First-principles data

With DD-RSH-CAM + a hydrogenic model with r2SCAN's band mass, we obtain for a copper interstitial in InSb-I (remark: an unsure finite-size correction; a lower state may be missing; spin-orbit coupling matters here, and is left out; less sure for a partly filled d or f shell; this method missed its lab check) a (+/0) CTL above the VBM of 0.44 eV and a (+/0) CTL below the CBM of 0.00 eV.
Calculations on germanium on the nitrogen site in wurtzite GaN [P6_3mc, no. 186] (total magnetization (μB): 0 for q = +5, 1 for q = +4, metastable minimum for q = +4) with HISS (remark: it has rearranged away from the named sites; the same atoms are lower as another defect; one charge is never the lowest (negative U); an unsure charge correction; this method missed its lab check) yield a (5+/4+) CTL above the VBM of 1.33 eV and a (5+/4+) CTL below the CBM of 2.73 eV.
Calculations on Bi substitutional at the Cl site of freestanding single-layer BiOCl with r2SCAN+rVV10 + SOC (remark: such values missed their lab check) yield a (2+/+) CTL above the VBM of 1.37 eV, a (2+/+) CTL below the CBM of 1.48 eV, an absolute (+2/+1) transition level (vacuum level = 0) of -6.37 eV, a (+/0) CTL above the VBM of 1.86 eV, a (+/0) CTL below the CBM of 0.99 eV and an absolute (+1/0) transition level (vacuum level = 0) of -5.88 eV.
With dielectric-dependent range-separated hybrid r2SCAN, we obtain for the Se vacancy in free-standing puckered monolayer SnSe (remark: such values missed their lab check) a (+/0) CTL above the VBM of 0.74 eV, a (+/0) CTL below the CBM of 1.45 eV and an absolute (+1/0) transition level (vacuum level = 0) of -4.34 eV.